DFT results

| compound | symmetry | system | method | result |
|---|---|---|---|---|
| TaN | P-62m | - | revTPSS | mean density of states in a window of roughly ±0.2 eV centred on EF 0.095 states/eV per atom |
| trigonal W2NbCN2 | P3m1, #156 | - | PBE | mean density of states in a window of roughly ±0.2 eV centred on EF 0.315 states/eV per atom |
| monoclinic Ga3InO6 | Cm, #8 | uniaxial [100] strain of -3% | vdW-DF2 | electron effective mass m* 0.16 m_0 |
| tetragonal Ni6CoMn | P4/mmm, #123 | uniaxial [001] strain of +3% | MEAM (force field) | elastic strain energy 4.486 meV per atom; longitudinal stress in uniaxial tension (+) or compression (−) 4.406 GPa |
| rhombohedral Ga2InLuO6 | R3, #146 | - | HSE06@PBE | theoretical Eg^dir 4.438 eV |
| cubic VSrO3 | Pm-3m, #221 | AFM stacking of FM (001) layers | PBE | mean density of states in a window of roughly ±0.4 eV centred on EF 0.339 states/eV per atom |
| trigonal In2PAs | P3m1, #156 | - | GFN1-xTB (tight binding) | polycrystalline shear modulus in the Voigt-Reuss-Hill approximation 19.57 GPa; polycrystalline Young's modulus (Hill) 53.01 GPa; second-order elastic constant C11 88.33 GPa; second-order elastic constant C12 48.88 GPa; second-order elastic constant C13 40.54 GPa; second-order elastic constant C33 109.3 GPa |
| B2 WMo | Pm-3m | - | PBE | shear sound speed (polycrystalline) 3.037 km/s; ΘD (elastic) 400.7 K |
| Mo3S4Se2 | - | freestanding sheet | PBE | directional harmonic mean hole mass ⟨1/mh*⟩⁻¹ 0.628 m_0 |
| RuNiSi2 | P4/mmm | - | PBEsol | average volume per atom 11.7 Å³/atom |
| WO2 | P21/c | - | r2SCAN | mean density of states in a window of roughly ±0.4 eV centred on EF 0.168 states/eV per atom |
| hexagonal ReWS2Te2 | P-6m2, #187 | - | rev-vdW-DF2 | enthalpy of formation -0.18 eV atom⁻¹ |